Calculated properties

formula  space group  theory  highest mode slope [cm-1/GPa]  highest mode Gruneisen parameter  least Gruneisen parameter of modes from 50 cm-1  bulk modulus [GPa]
IrCuAl2  Cmme  DFT (r2SCAN)  3.5  1.30  1.3  192